[hybrid DFT (HSE06)] Ca₂O₆RuZn [I4/m]: magnetic moment = 0.2 μB per atom
[DFT (LDA)] FePd3 [I4/mmm]: magnetic moment = 1.0 μB per atom; vs experiment: FePd3 (Cu3Au type, Pm-3m): saturation moment per atom = 1 μB (approximate value)
[HSEsol] Nd2AuZnSi2 [P-6m2]: magnetic moment = 1.2 μB per atom
[PBEsol+SOC] Co2AlSi [P4/mmm]: magnetic moment = 0.3 μB per atom
[r2SCAN+SOC] CuLiSc₄ [Cmmm]: magnetic moment = 0.4 μB per atom
[DFT-PBEsol] CaIrMnSi₂ [I4̄m2]: magnetic moment = 0.5 μB per atom
[r2SCAN-L] Fe₂NiSn [F4̄3m]: magnetic moment = 1.3 μB per atom
[HISS] Al₃MnRh₂ [P4/mmm]: magnetic moment = 0.5 μB per atom
[optB88-vdW] BCo₂Ga₂La [P4/mmm]: magnetic moment = 0.2 μB per atom
[DFT (r2SCAN)] AgNi2VS4 [P-42m]: magnetic moment = 0.2 μB per atom
[DFT (r2SCAN)] NNd₃Pb [Pm3̄m]: magnetic moment = 2.2 μB per atom
[HISS] Au2CrO2 [P-3m1], -0.5% biaxial strain in the (0001) plane (remark: doubtful: the k-mesh, or the interpolation on it, may be too coarse): magnetic moment = 0.6 μB per atom
[hybrid DFT (HSE06)] Al₂Mn [P4/mmm]: magnetic moment = 1.0 μB per atom
[r2SCAN+rVV10] FMnSe [P3m1], strained +1.5% in shear between [112̄0] and [11̄00]: magnetic moment = 1.3 μB per atom
[DFT (LDA)] AsMn₂PSe₈ [P1̄]: magnetic moment = 0.4 μB per atom
[DFT (LDA)] CuGaMn [P6₃/mmc]: magnetic moment = 0.9 μB per atom
[DFT (r2SCAN)] Ba₂F₂OSe₂V₂ [I4/mmm] (remark: not the ground state): magnetic moment = 0.7 μB per atom
[DFT-PBEsol] Ba₂CrO₅STa [I4mm] (remark: not the ground state): magnetic moment = 0.3 μB per atom
[PBEsol+SOC] Co₂PtTi [P4/mmm]: magnetic moment = 0.4 μB per atom
[HSE12] RhNiCu2 [Fm-3m]: magnetic moment = 0.4 μB per atom
[r2SCAN+SOC] tetragonal O₃RuSr [I4/mcm], -2% uniaxial deformation along [001]: magnetic moment = 0.4 μB per atom; vs experiment: unstrained O3RuSr (orthorhombic perovskite, Pnma): saturation moment per atom = 0.28 μB
[DFT (LDA)] AlV₃ [Pm3̄n], +1.5% uniaxial deformation along [110]: magnetic moment = 0.0 μB per atom
[PBEsol+SOC] Sc₂TiZn₆ [P6/mmm]: magnetic moment = 0.1 μB per atom
[r2SCAN+rVV10] FeIr₂Ni [I4̄m2]: magnetic moment = 1.0 μB per atom
[HSE06+D3(BJ)] MoS₃TeV [P3m1]: magnetic moment = 0.2 μB per atom
[rev-vdW-DF2] Al₄CuNiRh₆ [I4/mmm]: magnetic moment = 0.1 μB per atom
[PBEsol+SOC] Fe₂Ni [Fd3̄m]: magnetic moment = 1.6 μB per atom
[hybrid DFT (HSE06)] MnP₄Ru [P2/m]: magnetic moment = 0.2 μB per atom
[DFT (r2SCAN)] CrIr₂ [C2/m]: magnetic moment = 0.0 μB per atom
[hybrid DFT (HSE06)] AsGdO₄ [I4₁/amd], strained +1.12% in shear between [110] and [001]: magnetic moment = 1.2 μB per atom
[mBEEF] Ti2AuAg3 [P4mm], on the lattice of Sc2AuAg3: magnetic moment = 0.3 μB per atom
[SCAN+rVV10] Ba₂CoCu₂O₂Se₂ [I4/mmm]: magnetic moment = 0.3 μB per atom